Calculated properties

[DD-PBE0 on HSE06 geometries] monoclinic HfO₂ [P2₁/c], oxygen–hafnium divacancy (v(O)–v(Hf)), charge -1, spin 1/2, on the O site with 3 Hf at a mean 2.08 Å, about C1 symmetry, nucleus: Hf with 7 O at 2.01 to 2.26 Å, 2.12 Å from the atom with the most spin (remark: this charge is never the stable one): site spin magnetisation (Voronoi-cell integration) = -0.009 electrons
[DFT (LDA)] monoclinic (P21/c) ZrO2 with Sc on 6.25% of the cation sites and Nb on 6.25% of the cation sites, stress-free, one quasi-random Zr28Sc2Nb2O64 cell: mean static relative permittivity at constant strain = 20.2, lowest principal static dielectric constant at constant strain = 16.3, intermediate principal component of the static permittivity tensor (clamped) = 21.2, greatest principal value of the static relative permittivity tensor at zero strain change = 23.1
[HSE06-D3(BJ)//r²SCAN+rVV10] fluorinated bixbyite In₂O₃(111) with 3.4 F/nm², reaction In(PMe3)* + 3 F* → In vacancy + InF3(PMe3)(g) at a top In atom (originally bonded to 3 O and 3 F), 1.78 nm² surface cell (remark: not checked against measurements; a state may be metastable): energy required for desorption of the etch product = 5.87 eV
[r²SCAN+rVV10] β-phase Si₃N₄ (0001) surface with areal densities of 6.0 NH₂/nm² and 6.0 NH/nm², band of the bend of CH bonded to two C and Hf (the 5th highest in wavenumber of 5 such; 5 modes per cell) at the reacting site after the step N-H* + Hf(MeCp)2Me(OMe) → N-Hf(MeCp)2(OMe)* + CH4, cell area 1.5 nm² (remark: not checked against measurements; the product may have lower forms): infrared intensity per cell for polarization perpendicular to the surface = 31 km/mol
[LAK on r²SCAN geometries] amorphous InGaZnO4, O atom (bonded to 1 In, 1 Ga and 1 Zn; 3.11 Å from the defect) at an O vacancy holding two H (charge +2; as one H on metal and a hydroxyl; the missing O was bonded to 3 In; nearest metals In at 2.0 Å, In at 2.1 Å, In at 2.3 Å, Zn at 3.1 Å and In at 3.2 Å) (remark: such values missed their lab check; a learned potential made the glass): ¹⁷O NMR quadrupolar coupling parameter C_Q = 4.17 MHz
[B2GP-PLYP-D3(BJ)//ωB97X-D3(BJ)] gas-phase ion-pair formation e⁻ + HfCp2(OMe) → HfCp2⁺ + OCH3⁻ + e⁻ (remark: not checked against measurements): reaction threshold energy from thermochemistry at 0 K = 8.94 eV
[ωB97M-V//ωB97X-D3(BJ)] MoCl₅ + AlH₃ → MoHCl₄ + AlH₂Cl (gas-phase ligand exchange) (remark: not checked against measurements): ΔrH(298 K) = -117.3 kJ/mol, Gibbs free energy change for the reaction at 100 °C and 1 bar = -127.3 kJ/mol, Gibbs free energy change for the reaction at 200 °C and 1 bar = -129.7 kJ/mol, Gibbs free energy change for the reaction at 300 °C and 1 bar = -132.0 kJ/mol, Gibbs free energy change for the reaction at 400 °C and 1 bar = -134.2 kJ/mol
[r²SCAN+rVV10] cluster of 6 Mo atoms on Cu(100), most favorable stacked or standing-up configuration: minimum Mo–Mo distance within the cluster = 2.30 Å, shortest adsorbate–Cu(surface) distance = 2.47 Å, qB(cluster) = 1.18 e, net spin magnetisation of the cluster by Hirshfeld partitioning = 0.9 μ_B, E_adh (vs. isolated cluster at its as-adsorbed geometry, positive if bound) = 11.62 eV
[RPBE at r²SCAN's lattice] α-quartz SiO₂, pair made of an O interstitial and a H interstitial (Oᵢ–Hᵢ), charge +1, C1 symmetry, local vibrational mode: the 2nd highest of 3, a bend or wag of H across its bond to O: harmonic vibrational wavenumber = 1460 cm^-1
[transition-state theory on ωB97M-V//PBE0-D3(BJ) with Lindemann falloff] gas-phase reaction Al(CH2CHCH2)(CH3)2 → AlH(CH3)2 + CH2CCH2 (remark: this method missed its lab check on main-group rates; a bond opens before this saddle, over an unknown barrier): log10 of the upper limit to the rate constant in s⁻¹ at 300 °C in 100 Pa of N₂ = -4.0
[r²SCAN+rVV10] antipolar orthorhombic (Pbca) ZrO2 with Y on 12.5% of the cation sites and compensating vacancies on 3.12% of the O sites, with the dopants clustered on neighbouring sites, Zr₂₈Y₄O₆₂ supercell, cell shape and volume relaxed to zero stress (remark: not checked against measurements; the polar phase is strongly distorted): energy relative to the polar o-phase (Pca2_1) = -6.2 meV per formula unit
[a collision-limit estimate on PBE0-D3(BJ)] the gas-phase reaction YCl3(C2H4) → YCl3 + C2H4 (remark: not checked against measurements): log10 of an upper bound on the high-pressure rate constant in s⁻¹ at 200 °C = 8.2, log10 of an upper bound on the high-pressure rate constant in s⁻¹ at 300 °C = 9.6, log10 of an upper bound on the high-pressure rate constant in s⁻¹ at 400 °C = 10.7
[TASK on r²SCAN geometries] P42/mnm SnO₂ containing 8.6×10²⁰ W atoms/cm³ in place of 3.12% of the Sn atoms, periodic charge-neutral doping, pristine r2SCAN lattice constants, SOC not included (remark: not checked against measurements; dopant states pin the Fermi level, so the carrier count is an estimate): conduction electron group velocity as a fraction of the undoped band's at the filling level for one electron per dopant atom, corrected for folding by the dopant superlattice = 0.97, conduction-band spectral weight after unfolding, at the energy one electron per impurity atom would reach = 97 %, relative W weight in conduction-band states at the one-electron-per-dopant filling level = 0.7 %, contribution of the replaced host atom to the conduction band before doping, at the Fermi level for one electron per dopant = 1.7 %
[transition-state theory on r²SCAN+rVV10] fluorinated α-Al2O3(0001), with 15.3 F per nm², ligand transfer F* + Zn(CH3)2 → CH3* + ZnF(CH3), which hands CH3 to a top Al atom (originally bonded to 3 O and 3 F), 1.37 nm² cell (remark: this method missed its lab check on barriers; a surface atom is also pulled from its site; the products lie above the transition state): log10 of the rate per vacant site in s⁻¹ for barrier crossing from the gas phase, 1 Torr and 150 °C = -16.6, log10 of the rate per vacant site in s⁻¹ for barrier crossing from the gas phase, 1 Torr and 250 °C = -13.0, log10 of the rate per vacant site in s⁻¹ for barrier crossing from the gas phase, 1 Torr and 350 °C = -10.5, log10 of the surface reaction rate constant in s⁻¹ at 150 °C, from the adsorbed state = -8.8, log10 of the surface reaction rate constant in s⁻¹ at 250 °C, from the adsorbed state = -4.7, log10 of the surface reaction rate constant in s⁻¹ at 350 °C, from the adsorbed state = -1.9
[PBEsol on HSE06 geometries] SiO₂ on the (0001) and (000-1) surfaces of 4H-SiC, Si dangling bond (backed by three O) (charge +1; 4.3 Å into the amorphous SiO2 from the interface at the Si face (0001) of 4H-SiC; nearest its centre are Si at 0.0 Å, O at 1.6 Å and O at 1.6 Å) in a stack (remark: atoms' shifts narrowly missed their lab check; one small model of the interface): defect-induced initial-state ΔEB(Si 2p) for one atom at a distance of 0.0 Å from the defect center = 2.26 eV, defect-induced initial-state O 1s binding-energy shift for one atom 1.6 Å from the defect center (lower-valued of 2 site types at that distance) = 1.41 eV, initial-state ΔBE(O 1s) due to the defect (avg. of 2 atoms, higher ΔBE of 2 site types 1.6 Å from defect center) = 1.72 eV, defect-induced initial-state ΔEB(O 1s) for one atom at a distance of 1.8 Å from the defect center = 2.93 eV, defect-induced initial-state ΔEB(Si 2p) for one atom at a distance of 2.4 Å from the defect center = 1.94 eV, defect-induced initial-state ΔEB(Si 2p) for one atom at a distance of 2.9 Å from the defect center = 0.70 eV
[r²SCAN+rVV10] OH- and H-passivated Si(100)-2×1 (one of each per dimer, OH lining one side of the row and H the other), surface O atom (bonded to 2 Si; accepting an H bond from O; 0.9 Å below the adsorbate-free surface's top heavy atom) beside reacted XeF2 (split into Xe (with no bond to the surface) and 2 × F (on Si)), at a coverage of 0.85/nm² (remark: other products may be lower): smallest bonded O–Si distance = 1.64 Å, length of the longest oxygen–silicon bond = 1.67 Å, r(H···A) as hydrogen-bond acceptor from O–H = 2.21 Å